With rev-vdW-DF2, we obtain for the band of the O-H stretch of hydrogen-bonded OH bonded to Ge (mixed with the O-H stretch of hydrogen-bonded OH bonded to Si; the lower in wavenumber of 2 such; one mode per cell) at the reacting site before the step Ge-O-H* + HfCl4 → Ge-O-HfCl3* + HCl (earlier: GeCl4 binds at O-H and loses Cl as HCl, then H2O replaces the grafted group's Cl with OH, releasing HCl (three times)) on α-cristobalite SiO2(101) with a single-silanol density of 4.9 nm⁻² (cell area 1.6 nm²) an average length of the bonds undergoing the stretching vibration of 0.998 Å.
With r2SCAN+rVV10, we obtain for the band of the antisymmetric C-H stretch of CH3 bonded to N (the lower in wavenumber of 2 such; 2 modes per cell) at the reacting site before the step O-H* + O-SiMe2(NMe2)* → (O)2SiMe2* + HNMe2 (earlier: SiMe2(NMe2)2 binds at O-H and loses NMe2 as HNMe2) on amorphous InGaZnO4 with 6.9 OH per nm² (1.2 nm² cell) (remark: one small patch, and a learned potential made the glass) an average length of the bonds undergoing the stretching vibration of 1.098 Å and a Cartesian force constant of the bonded pair projected onto the bond axis of 28.5 eV/Å².
With rev-vdW-DF2, we obtain for the band of the antisymmetric C-H stretch of CH3 bonded to three Ru (2 modes per cell) at the reacting site after the step SiMe3* → SiMe2* + Me* (earlier: SiMe3(NMe2) dissociates at its bond to NMe2) on uncovered (0001) face of ruthenium (cell area 1.0 nm²) (remark: the product may have lower forms) an average length of the bonds undergoing the stretching vibration of 1.124 Å.
With r2SCAN+rVV10, we obtain for the band of the Ge-H stretch of GeH bonded to three Si (one mode per cell) at the reacting site after the step O-H* + HfCl4 → O-HfCl3* + HCl on Si0.5Ge0.5(100), with OH on each dimer's Si and H on its Ge, on alternate sides of the row (cell area 1.2 nm²) (remark: one random arrangement of the alloy; the product may have lower forms) an average length of the bonds undergoing the stretching vibration of 1.537 Å and a Cartesian force constant of the bonded pair projected onto the bond axis of 15.3 eV/Å².
Calculations on the band of the symmetric C-H stretch of CH2 bonded to two C (2 modes per cell) at the reacting site after the step Ru(EtCp)2 → C14H17Ru* + H* (Ru(EtCp)2 dissociates at a C-H bond of an ethyl's CH3) on uncovered (111) face of iridium (cell area 1.0 nm²) with r2SCAN+rVV10 (remark: the product may have lower forms) yield an average length of the bonds undergoing the stretching vibration of 1.099 Å and a Cartesian force constant of the bonded pair projected onto the bond axis of 28.0 eV/Å².
Calculations on the band of the C-O stretch of CO bonded to Mo (the higher in wavenumber of 2 such; one mode per cell) at the reacting site after the step Mo(CO)6 → Mo(CO)5* + CO* on uncovered (111) face of aluminum (cell area 1.1 nm²) with rev-vdW-DF2 (remark: the product may have lower forms) yield an average length of the bonds undergoing the stretching vibration of 1.157 Å.
With rev-vdW-DF2, we obtain for the band of the Mo-O stretch of O bonded to Mo (one mode per cell) at the reacting site after the step MoF6 → MoF5* + F* on bare (-111) surface of monoclinic HfO2 (cell area 1.3 nm²) (remark: other bonds also changed, which the equation doesn't show; the product may have lower forms) an average length of the bonds undergoing the stretching vibration of 1.667 Å.
Calculations on the band of the Ti-O stretch of O bonded to Mo and Ti (mixed with the Mo-O stretch of O bonded to Mo and Ti; the higher in wavenumber of 2 such; one mode per cell) at the reacting site after the step MoO2Cl2 → MoO2Cl* + Cl* on clean TiN(100) slab (cell area 1.2 nm²) with r2SCAN+rVV10 (remark: the product may have lower forms) yield an average length of the bonds undergoing the stretching vibration of 1.920 Å, a Cartesian force constant of the bonded pair projected onto the bond axis of 7.6 eV/Å² and a fraction of the band's vibrational character from the assigned motion of 67 %.
Calculations on the band of the Al-O stretch of O bonded to two Al and Ru (mixed with the Ru-O stretch of O bonded to two Al and Ru; one mode per cell) at the reacting site after the step O-H* + RuCp2 → O-Ru(C5H5)* + CpH on hydroxylated alpha-Al2O3 (0001) carrying 15.3 × 10¹⁴ bridging OH/cm² (cell area 1.4 nm²) with PBEsol (remark: the product may have lower forms) yield an average length of the bonds undergoing the stretching vibration of 1.783 Å.
Calculations on the band of the symmetric C-H stretch of CH3 bonded to In (one mode per cell) at the reacting site after the step InMe3 → InMe2* + Me* on uncovered (110) face of molybdenum (cell area 1.1 nm²) with PBEsol (remark: the product may have lower forms) yield an average length of the bonds undergoing the stretching vibration of 1.100 Å.
Calculations on the band of the symmetric C-H stretch of CH3 bonded to N (6 modes per cell) at the reacting site after the step S-H* + Hf(NMe2)4 → S-Hf(NMe2)3* + HNMe2 on Ge(100)-(2×1), with one SH and one H on each dimer, and every SH on the same side of the row (1.3 nm² cell) with r2SCAN+rVV10 (remark: the product may have lower forms) yield an average length of the bonds undergoing the stretching vibration of 1.100 Å and a Cartesian force constant of the bonded pair projected onto the bond axis of 27.6 eV/Å².
Calculations on the band of the antisymmetric Rh-N stretch of N bonded to two C and two Rh (mixed with the skeletal bend at N bonded to two C and two Rh; one mode per cell) at the reacting site before the step NMe2* + H* → HNMe2 (earlier: HNMe2 dissociates at a bond to H) on bare Rh(111) (1.0 nm² cell) with PBEsol yield an average length of the bonds undergoing the stretching vibration of 2.069 Å.